DFT results

Q: What does r²SCAN on HSE06 geometries give for a Ni atom occupying a Ge lattice site in tetragonal GeO2 (charge -1, spin 1/2, about D2h symmetry)?
A: The net spin on all the Ge atoms is 0.02 electrons, the net spin on all the Ni atoms is 0.89 electrons and the net spin on all the O atoms is 0.09 electrons.

Q: What does DD-PBE0 on HSE06 geometries give for S on a lattice site neighboring In on a lattice site in diamond-cubic Ge (at the measured lattice, charge 0, spin 1/2, about C3v symmetry) (remark: the cell is far too small for this state; sensitive to the k-mesh)?
A: The net spin on all the Ge atoms is 0.94 electrons, the net spin on all the In atoms is 0.01 electrons and the net spin on all the S atoms is 0.05 electrons.